Computed values

At the PET-OMat-S (machine-learned potential) level, tetragonal MnIr2Al3 (P4/mmm) shows a lowest zone-centre optic mode frequency (negative when imaginary) of 92.16 cm⁻¹. At the HSE06 level, orthorhombic Mn2CoSn3 (Cmmm) shows a N(E) within ~0.2 eV of EF of 0.362 states/eV per atom, a DOS spin polarization near EF of -4.94 % and a highest spin moment of any atom of 4.142 μ_B. At the optB88-vdW level, rhombohedral ZnHg3Te4 (R3m) shows a formation energy from the elements of -0.2 eV per atom. At the LDA level, ScAlB2N4 (Pm) shows an average volume per atom of 9 Å³/atom. At the PBEsol level, rhombohedral Li2BaMg2Ga2 (R-3m) (on the lattice of Li2BaMg2Si2) shows a mean nearest-neighbour distance of 2.797 Å and an avg. NN distance at the Ga site (7 neighbors) of 2.786 Å. At the optPBE-vdW level, hexagonal YTeH (P63/mmc) shows an average volume per atom of 20 Å³/atom. According to PBEsol+DMFT, PdSiS4 (P-1) has a computed electronic band gap of 0.7 eV. At the evGW@r2SCAN level, Ba2HgO2Cl2 (C2/m) (on the lattice of Sr2HgO2Cl2) shows a computed electronic band gap of 6.4 eV. At the HSE06 level, BaO2 (Cmcm) (remark: doubtful: it relaxed to a cell whose proportions differ from the given one's by over 8%) shows a computed minimum direct band gap of 4.351 eV. At the r2SCANh level, trigonal KNaAu2Te2 (P-3m1) (on the lattice of KNaAg2Te2) shows a computed electronic band gap of 0.0 eV. According to r²SCAN, hexagonal FeIn (P6/mmm) (remark: without LO-TO splitting) has a top zone-centre optical mode of 279 cm⁻¹. At the B1WC level, tetragonal ScZrTaO6 (P42nm) shows a computed minimum direct band gap of 4.906 eV. According to HSE06, orthorhombic K2AuBr2Cl2 (Cmmm) (-0.5% biaxial strain in the (001) plane) has a computed electronic band gap of 0.0 eV. At the HSE06 level, tetragonal Li2AgBiS4 (I-42m) (remark: doubtful: it includes the strain energy of another functional's geometry) shows a formation energy from the elements of -0.6 eV per atom. According to LDA, tetragonal KAlTe2 (I-42d) has an orientationally averaged effective hole mass (harmonic average) of 0.429 m_0. According to PBEsol, tetragonal Ba2ScAgO4 (P4/mmm) has a lowest zone-centre optic mode frequency (negative when imaginary) of 76.48 cm⁻¹, an average high-frequency dielectric constant of 4.915, an average lattice thermal conductivity at 300 K of 2.779 W/mK, a basal-plane (⊥ c) lattice thermal conductivity at T = 300 K of 3.064 W/mK, a lattice thermal conductivity parallel to c (300 K) of 2.208 W/mK and a mean κ_lat of the monoisotopic crystal at T = 300 K of 2.782 W/mK. At the PBEsol level, Mg2Ti2Zr (I4/mmm) shows an elastic tensor component C33 of 69.13 GPa, an elastic tensor component C44 of 62.67 GPa, a polycrystalline Poisson's ratio ν (Hill average) of 0.302, a longitudinal sound speed in the polycrystalline material of 5.265 km/s, an isotropic aggregate VS of 2.803 km/s and a ΘD (elastic) of 344.3 K. At the MACE-MPA-0 (machine-learned potential) level, rhombohedral VNb2C2 (R-3m) shows a formation energy from the elements of -0.5 eV per atom. According to PBEsol, Mn3FeNi2Ge2 (Fmmm) has an average volume per atom of 12 Å³/atom. According to r²SCAN, orthorhombic Hg4S3Te (Pmn21) has an average volume per atom of 28 Å³/atom. At the PBEsol+SOC level, white tin (tin) (+2.4% biaxial strain in the (100) plane, other dimensions held) shows a N(E) within ~0.2 eV of EF of 0.512 states/eV per atom and a ⟨vF⟩ of 11.72 10⁵ m/s. According to HISS, LaCu2Ga3 (P6/mmm) has a bulk modulus of 93 GPa. At the HSE06 level, cubic HfAgZn2 (F-43m) shows a lowest zone-centre optic mode frequency (negative when imaginary) of 126.9 cm⁻¹. According to PBEsol, tetragonal CuCdSn2Sb4 (I-4) has a lowest zone-centre optic mode frequency (negative when imaginary) of 40.55 cm⁻¹. According to PET-OMAD-S (machine-learned potential), orthorhombic MgCd2Se3 (Cmc21) (+2% biaxial strain in the (001) plane, other dimensions held) (remark: without LO-TO splitting) has a top zone-centre optical mode of 255 cm⁻¹. According to r²SCAN, 8H-silicon carbide (-0.5% biaxial strain in the (0001) plane) has an a of 3.063 Å, a unit cell dimension c of 20.15 Å, a volumetric mass density of 3.254 g/cc, a mean nearest-neighbour distance of 1.878 Å, a shortest bond length from Si to its first coordination sphere of 1.877 Å and a largest Si–ligand distance in the first coordination shell of 1.892 Å. Experiment gives unstrained SiC (8H, P63mc) a = 3.079, c = 20.147 Å. Experiment gives unstrained SiC (phase not stated) a density of 3.21 g/cm³ (300 K). According to r²SCAN, cubic Cs2RbIrCl6 (Fm-3m) (remark: without LO-TO splitting) has a top zone-centre optical mode of 342 cm⁻¹. According to PBEsol, monoclinic Ti4InGa (C2/m) has a bulk modulus of 121 GPa. According to EAM (force field), tetragonal Ti3Co2Ag (P4/mmm) (remark: doubtful: it relaxed to a cell whose proportions differ from the given one's by over 8%) has a highest Gamma-point phonon wavenumber of the calculated cell of 310.8 cm⁻¹. At the SCAN+rVV10 level, monoclinic Cd4Zn2Se3STe2 (C2) shows a CBM effective mass of 0.09 m_0. According to HSE12s, tetragonal NaGaTe2 (P-4m2) has a computed minimum direct band gap of 1.228 eV. According to PBEsol, orthorhombic SrMg2Ti2O7 (Imm2) (remark: doubtful: two programs disagree under PBEsol) has a lowest zone-centre optic mode frequency (negative when imaginary) of -129.2 cm⁻¹.